Simulation summary

Compound, Space group, System, Method, Remark, Result
Cd5SSeTe3, Cm, "Se_i[0] center, 30-atom cell, μ_i = μ_i(pure element)", DFT (r2SCAN), -, formation enthalpy 0.84 eV
HgZn4S3Se2, Imm2, "neutral Se-on-S antisite (site 3 of 3), 30-atom cell, from the pure elements", hybrid DFT (HSE06), doubtful: it includes the strain energy of another functional's geometry, formation enthalpy 0.09 eV
Pt3Ni intermetallic, R-3m, "(11-20) slab, 5.4 Å thick film", MEAM (force field), -, surface energy σ 2.14 J m⁻²
MoCr4 intermetallic, I4/m, "(1 0 0) slab, 9.7 Å thick film", hybrid DFT (HSE06), -, WF 4.32 eV